Simulation summary

Ge2Ga2Te5 (P-3m1, #164) by r²SCAN+rVV10 => lattice parameter along the a axis 4.088 Å, c lattice constant 16.77 Å, D_calc 6.313 g cm⁻³, mean nearest-neighbour distance 2.814 Å, d_min(Te–first shell) 2.715 Å, maximum first-shell bond length around tellurium 3.066 Å
Pt3Cd3SnSb (Pm, #6), (100) biaxial strain, ε_∥ = +2%, ε_⊥ = 0 by DFT (PBE) (remark: doubtful) => density of states within about 0.2 eV of the Fermi energy 0.301 states/eV per atom